## half-Heusler ScNiSb
r2SCAN meta-GGA results
modulus of elasticity in shear: 74.3 GPa
Young's modulus E: 183 GPa

## Li₂CuAs (lithium copper arsenide) (P6₃/mmc)
HSE06 hybrid DFT results
theoretical energy band gap: 0.00 eV